GaB2P3 (P3m1), at 8 GPa by r²SCAN -> mean atomic volume 13.5 Å³ per atom
HfZrGe2O8 (I-4) by PET-MAD-S 1.6 (machine-learned potential) -> mean atomic volume 10.4 Å³ per atom